{"compound": "In5Al2N7", "space_group": "C2", "system": "+1.6% biaxial strain in the (001) plane, other dimensions held", "method": "GGA-PBEsol", "mean distance to the nearest neighbour [Å]": 2.028, "shortest distance from In to its first shell of neighbours [Å]": 2.160, "longest distance from In to its first shell of neighbours [Å]": 2.206}
{"compound": "Hf2ZrTi3H6", "space_group": "Pm", "system": "under uniaxial strain of +2.4% in the [001] direction, other dimensions fixed", "method": "GGA-PBE", "mean distance to the nearest neighbour [Å]": 1.936, "shortest distance from H to its first shell of neighbours [Å]": 1.887, "longest distance from H to its first shell of neighbours [Å]": 2.416}
{"compound": "BiPF10", "space_group": "P-1", "system": "+3% (010) biaxial strain, out-of-plane dimension fixed", "method": "PBE+D3(BJ)", "mean distance to the nearest neighbour [Å]": 1.791, "shortest distance from Bi to its first shell of neighbours [Å]": 1.988, "longest distance from Bi to its first shell of neighbours [Å]": 2.236}
{"compound": "EuAl2Si2", "space_group": "P-3m1", "system": "lattice fixed to that of CaAl2Si2", "method": "GGA-PBEsol", "mean distance to the nearest neighbour [Å]": 2.597, "mean distance from the Eu site to its 6 nearest neighbours [Å]": 3.005}
{"compound": "Mg6CdO7", "space_group": "R-3m", "system": "lattice fixed to that of Mg6ZnO7", "method": "GGA-PBEsol", "mean distance to the nearest neighbour [Å]": 2.095, "mean distance from the Cd site to its 6 nearest neighbours [Å]": 2.280}
{"compound": "ordered Al0.75In0.25As", "space_group": "P-43m", "system": "under uniaxial strain of +1% in the [110] direction, other dimensions fixed", "method": "GGA-PBE", "mean distance to the nearest neighbour [Å]": 2.517, "shortest distance from Al to its first shell of neighbours [Å]": 2.499, "longest distance from Al to its first shell of neighbours [Å]": 2.507}
{"compound": "ordered Al0.5Ga1.5O3", "space_group": "Cm", "system": "+1.5% (001) biaxial strain, out-of-plane dimension fixed", "method": "GGA-PBEsol", "mean distance to the nearest neighbour [Å]": 1.871, "shortest distance from O to its first shell of neighbours [Å]": 1.843, "longest distance from O to its first shell of neighbours [Å]": 2.096}
{"compound": "Ge2SiN4", "space_group": "Cc", "system": "+1.5% (001) biaxial strain, out-of-plane dimension fixed", "method": "GGA-PBEsol", "mean distance to the nearest neighbour [Å]": 1.795, "shortest distance from N to its first shell of neighbours [Å]": 1.760, "longest distance from N to its first shell of neighbours [Å]": 1.893}